Simulation summary

When PbGe2S2Se [Cmc21] is calculated with PET-MAD-S 1.6 (machine-learned potential), the lowest Γ-point phonon frequency excluding acoustic modes (imaginary reported as negative) is 32.89 cm^-1.